ZrS2Br2 in C2/m by r²SCAN+D3(BJ) -> hole mass (harmonic mean over directions) 2.485 m_e
Ba6Tc2N6O in R-3 by DFT-PBEsol -> elastic constant C44 21.12 GPa, Poisson's ratio (Hill average) 0.287, longitudinal speed of sound in a polycrystal 3.998 km/s, transverse speed of sound in a polycrystal 2.184 km/s, elastic Debye temperature 262.4 K
Zr9Pd11 in I4/m, at 16 GPa by DFT-r2SCAN -> volume 16.8 Å³ per atom
PdSnSe4 in C2/m, initial space group C2/m by DFT (LDA) -> energy of formation -0.35 eV per atom
AsCl3 in R-3, at 4 GPa by GW (G₀W₀@PBE) -> calculated band gap 5.13 eV
HfMnRhFe in F-43m by DFT-r2SCAN -> density of states within about 0.4 eV of the Fermi level 0.883 states/eV per atom, spin polarisation near the Fermi level -39.68 %, largest spin moment on one atom 3.586 μB
ordered Al0.5Ga0.5Te in Cm, under biaxial strain of -1.5% in the (001) plane by SevenNet-l3i5+D3(BJ) (machine-learned potential) -> energy relative to the unstrained cell 3.448 meV/atom, mean in-plane stress, positive in tension -1.199 GPa
Mg2Ge2Se3Te3 in Cm, under biaxial strain of -2% in the (001) plane by rev-vdW-DF2 -> volume 26.5 Å³ per atom
C14H4S12 in P-1, at 6 GPa by DD-r²SCANH -> calculated band gap 1.75 eV
LiScHfCoCu2Al3 in Pm by DFT-PBEsol (remark: without LO-TO splitting) -> top optical phonon 389 cm⁻¹
SrSn2Se3 in Immm, uniaxial strain ε = +2.4% along [010] by DFT-r2SCAN -> volume 29.3 Å³ per atom
C6H5FN2 in P-1, at 4 GPa by r²SCAN+D3(BJ) -> volume 8.3 Å³ per atom
SrCu2GeS4 in P3221, uniaxial strain ε = +4.5% along [11-20] by DFT-r2SCAN -> energy relative to the unstrained cell 10.16 meV/atom, uniaxial stress, positive in tension 3.553 GPa
ordered In0.25Al0.75As in Pmm2 by DFT-PBEsol -> volume 24.1 Å³ per atom
Sc4CSeS2 in Imma, ordered Imma structure with 62% unlike-atom pairs by PET-OMAD-S (machine-learned potential) -> shear modulus (Hill average) 69.99 GPa, Young's modulus (Hill average) 173.3 GPa, highest zone-centre vibration of the computed cell 469.7 cm⁻¹, energy relative to the Cmmm order 68.42 meV/atom, Poisson's ratio (Hill average) 0.238, longitudinal speed of sound in a polycrystal 6.984 km/s
ordered AlAs0.25Sb0.75 in I-42m by revTPSS -> energy of formation -0.17 eV per atom
InCdSb in R3m by SOGGA -> density of states within about 0.2 eV of the Fermi level 0.431 states/eV per atom
MgCd3S2Se2 in R3m by DFT-PBEsol -> volume 25.9 Å³ per atom
WTi2S2Te4 in P3m1, on the lattice of WMo2S2Te4 by r²SCAN+D3(BJ) -> density of states within about 0.2 eV of the Fermi level 0.637 states/eV per atom
Tl2SnSeTe in P21/m by DFT-PBEsol -> mean electron mass 0.18 electron masses
Nb2WReS8 in Pmm2, ordered Pmm2 structure with 57% unlike-atom pairs by GFN1-xTB (tight binding) (remark: doubtful: it includes the strain energy of another functional's geometry) -> energy relative to the Pmm2 order with 0% unlike pairs -91.00 meV/atom
Fe12Co3Ni in Pm-3m by revTPSS (remark: doubtful: it includes the strain energy of another functional's geometry) -> energy of formation -0.03 eV per atom
Mg3GeS2Se2 in Cmmm by DFT-HSE06 -> onset of strong absorption (10 per μm) 2.883 eV, reflectance at 589 nm 26.73 %, refractive index at 589 nm 3.141, extinction coefficient at 589 nm 0.000, refractive index at 193 nm 2.323, extinction coefficient at 193 nm 1.898
Y3O2 in R-3m, in the unit cell of Y3N2 by DFT-r2SCAN -> bulk modulus 81 GPa
ordered Hf0.5Zr0.5Co2 in F-43m by DFT-HSE06 -> volume 13.1 Å³ per atom
Hf3NbCN3 in Amm2, ε_biax = -1.5% in the (001) plane, all other strains zero by DFT-PBEsol -> density of states within about 0.2 eV of the Fermi level 0.287 states/eV per atom, energy relative to the unstrained cell 12.53 meV/atom, mean in-plane stress, positive in tension -12.20 GPa
barium zinc oxide in P3121, under biaxial strain of -0.8% in the (10-10) plane by DFT-HSE06 -> calculated band gap 4.01 eV
Cu3TlS6 in Cmmm by DFT-r2SCAN -> volume 19.0 Å³ per atom
CGeSi3 in Imm2 by PET-OMat-S (machine-learned potential) -> bulk modulus 107 GPa
ε-Ag3Sn in Pmmn by r²SCAN+D3(BJ)-ATM -> density of states within about 0.2 eV of the Fermi level 0.268 states/eV per atom
MgNbRuAl in F-43m by DFT-HSE06 -> energy of formation -0.44 eV per atom
Hf3O in P-31c by SevenNet-l3i5 (machine-learned potential) -> volume 17.3 Å³ per atom